DFT results

RPBE run on Ti substituting for W at the (114)[1-10] symmetric tilt grain boundary in C11b WSi2, one solute atom per 0.82 nm² (remark: not checked against measurements) finished: energy change on moving the solute from a substitutional site in bulk WSi2 to the most stable segregation site = -0.62 eV